Si0.5Ge0.5(100)-(2×1), with one H on each dimer atom, reaction Si-H* + MoOCl4 → Si-Cl* + MoHOCl3, 1.22 nm² cell by r2SCAN+rVV10 (remark: one random arrangement of the alloy) -> bond distance of the new Si-Cl bond in the final state 2.08 angstrom